Compound & Space group & Case & Theory & Result \\
\hline
ordered Sn$_{0.5}$Si$_{0.5}$O$_{2}$ (100) & I$\bar{4}$, #82 & 13.1 Å film & PBE & ionisation energy 7.99 eV \\
GaInAsBi (11$\bar{2}$0) & R3m, #160 & 4.5 Å film & PBE & specific surface energy 0.28 J/m2 \\
LiC & Immm, #71 & nitrogen-on-carbon substitution, 1 in 16 & PBEsol & substitution energy E$_{sub}$ -0.81 eV \\
ScNbS$_{2}$Se$_{2}$ & C2/m, #12 & - & PBE+D3(BJ) & volume per atom 22.1 A^3/atom \\
ordered In$_{0.5}$Ga$_{0.5}$Se & Pm, #6 & two-dimensional crystal, 2 layers & PBE+D3(BJ) & electron affinity 4.38 eV \\
titanium nitride (110) & - & 5.9 Å film & r2SCAN & DOS within ~0.2 eV of E$_{F}$ 0.447 states/eV per atom \\
HfSnS$_{4}$ & C2/m, #12 & - & PBE+D3(BJ) & E$_{form}$ -1.07 eV per atom \\
alpha-LiH$_{2}$N & - & carbon-on-nitrogen substitution, 12.5% C & PBE+D3(BJ) & cell spin magnetic moment 1 Bohr magnetons; maximum site-projected spin moment 0.667 Bohr magnetons \\